Simulation summary

hafnium diselenide monolayer supported on vanadium diselenide by r2SCAN+rVV10 → work per unit area to rigidly separate the interface 0.266 J/m², out-of-plane spacing between the 2D layer and the electrode 3.41 Å, work function Φ of the contact 5.23 eV, shift of the vacuum level caused by the 2D overlayer 0.00240 eV
gallium (001) (Cmce) on sodium phosphide (0001) (P6_3/mmc) by r2SCAN+rVV10 (remark: this method failed a lab check: work of separation) → interface separation energy 1.17 J/m²